Calculated properties

## diamond cubic silicon (Fd-3m), nearest-neighbor Cᵢ–Al_Si pair, charge 0, C2v symmetry, local vibrational mode: the highest of 3
DFT-r2SCAN results
¹²C→¹³C isotope shift of the harmonic frequency for the defect's C atom: -30.9 cm⁻¹